## bixbyite In2O3 [Ia-3], Fe on In's site, S6-symmetric In site, charge +2, 3 unpaired electrons, no free-carrier scattering, 1e20 defects/cm³
HSE06 (partly with r2SCAN force constants) + T-matrix and Boltzmann transport results
remark: the same calculation in r2SCAN missed its lab check on dopants that give free carriers; leaves out scattering by the defect's spin or reorientation; the change in the bonds probably reaches beyond the atoms calculated
lattice thermal conductivity at 300 K (with only the defect's mass change): 12.5 W/(m K)